Calculated properties

[r2SCAN] amorphous In-Zn oxide (In:Zn = 2:1), In atom (bonded to 5 O; 3.82 Å from the defect) at interstitial H (charge +1; as a hydroxyl; nearest metals Zn at 2.4 Å, In at 2.5 Å, Zn at 2.5 Å, In at 2.9 Å and Zn at 3.1 Å) (remark: such values missed their lab check, which had only other elements; a learned potential made the glass): quadrupole coupling C_Q of ¹¹⁵In = 331 MHz, field-gradient asymmetry η = 0.62
[r2SCAN] near-interfacial V_O in an amorphous La2O3/SiO2 bilayer, both layers amorphous, within a-La2O3, 3.1 Å beyond interface 1, first shell of 4 La (remark: one site in one model; the glass itself may hold the carrier; a lower structure may be missing; the same calculation in HSE06 missed its lab check): transition level above valence band of amorphous La2O3 (+2/+1) = 3.06 eV
[DD-RSH-CAM] cubic lanthanum(III) oxide, point defect Pt(i) (remark: a lower state may be missing; spin-orbit coupling matters here, and is left out; less sure for a partly filled d or f shell; r2SCAN misplaces the host's 4f levels; an unsure finite-size correction; the carriers may be the host's own; a charge may not be stable; the host's gap may be too wide; this method missed its lab check): transition level above valence band (+5/+4) = 0.30 eV, transition level below conduction band (+5/+4) = 5.91 eV
[rev-vdW-DF2] dissociation of adsorbed HCOOH into adsorbed CHOH and O on the Ir(211) surface precovered with 1.6 MeCp ligands per nm², slab area 1.82 × 10⁻¹⁴ cm² per cell: O-C distance in the transition state (breaking bond) = 1.98 Å, magnitude of the transition state's imaginary frequency (rigid slab) = 384 cm-1, net Bader charge on the adsorbate in the transition state = -0.58 e, zero-point correction to the forward barrier = -0.04 eV
[PBEsol on r2SCAN geometries] tungsten silicide (WSi2) in I4/mmm, Sc impurity, rich limits from the elemental reference phases or the onset of spontaneous vacancy formation, neglecting secondary compound phases (remark: the same calculation in r2SCAN missed its lab check; may not be converged with the cell's size; this route is in doubt): equilibrium activation energy of diffusion by W vacancies, from its most stable site (W-rich) = 9.80 eV, equilibrium activation energy of diffusion by W vacancies, from its most stable site (Si-rich) = 8.42 eV
[r2SCAN] amorphous mixed oxide of indium, gallium and zinc in the atomic proportions 2:1:3, Ga atom (bonded to 4 O; to 5 O without the defect; 2.39 Å from the defect) at an O vacancy holding one H (charge -1; as H on metal; the missing O was bonded to 2 In, 1 Ga and 1 Zn; nearest metals In at 1.8 Å, In at 2.2 Å, Ga at 2.4 Å, Zn at 2.8 Å and Zn at 3.4 Å) (remark: not checked against measurements; a learned potential made the glass; it may ionize in a larger cell; metals trap two of the electrons, and in HSE06 such forms are almost never as stable as charge +1; includes a lasting rearrangement of the glass; without the cell's charged background, about 0.2 eV higher per unit of positive charge; with the core hole its sign may differ): initial-state Ga 1s binding-energy shift (relative to its element's mean in the defect-free film) = 0.05 eV, initial-state Ga 1s binding-energy shift (relative to the same atom without the defect) = 0.21 eV
[HSE06] V_O + N near the interface of a-HfO2 on a-In3GaZn2O8, depth in a-In3GaZn2O8 = 6.4 Å, relative to interface 1 (remark: one site in one model; the glass itself may hold the carrier; the defect moves or rebonds away from this site; includes a wider rearrangement of the stack; its depth differs with its charge; this method missed its lab check): transition level above valence band of amorphous In3GaZn2O8 (+4/+2) = 1.34 eV
[HISS] indium gallium zinc oxide (InGaZnO4) in P2/m, Al(Zn)–V(Zn), ordered cation arrangement, net magnetization 1 μB (q = +2), 0 μB (q = +1) (remark: one charge is never the lowest (negative U); such barriers missed their lab check, and real ones can be far lower): classical capture barrier from the configuration-coordinate curves (electron capture at charge +2) = 0.09 eV, Marcus capture barrier (electron capture at charge +2) = 0.10 eV, classical capture barrier from the configuration-coordinate curves (hole capture at charge +1) = 0.00 eV, Marcus capture barrier (hole capture at charge +1) = 0.00 eV